{"compound": "SiMe3(NMe2) adsorbed on bare α-quartz SiO2(0001), closed by siloxane bridges", "system": "adsorbed as the whole molecule, 0.70 per square nanometre", "method": "RPBE-D3//r2SCAN+rVV10", "remark": "not checked against measurements", "adsorption energy (negative if bound) [eV]": -0.54}